DFT results

Formula  Case  Functional  Remark  Result
Co cluster (n = 2) deposited on α-cristobalite SiO2(101) with 4.9 Q³ (single) silanols per nm²  putative global minimum, unreacted with the surface  rev-vdW-DF2  the same calculation in r2SCAN+rVV10 missed its lab check  Eb/n relative to isolated adatoms (positive = attractive) 1.25 eV; dissociation energy for loss of one atom as an isolated adatom 2.51 eV; ΔE per atom relative to bulk metal 3.27 eV; mean adsorption energy per atom relative to free atoms (positive = exothermic) 1.90 eV
supported Pt_3 cluster on θ-TaN(0001) terminated by a complete NH layer at the next N positions  putative global minimum, unreacted with the surface  DFT (PBEsol)  the same calculation in r2SCAN+rVV10 missed its lab check; rests on an intact structure that is metastable against reacting with the surface; an idealized termination  Eb/n relative to isolated adatoms (positive = attractive) 1.40 eV; dissociation energy for loss of one atom as an isolated adatom 2.26 eV; ΔE per atom relative to bulk metal 2.74 eV